Calculated properties

| Compound | Space group | Method | Barrier to sliding [meV/Å²] | Barrier to sliding, at the harder gap if there are two [meV/Å²] |
|---|---|---|---|---|
| trigonal Sn7H | No. 164 | r2SCAN+rVV10 | 9.81 | 9.81 |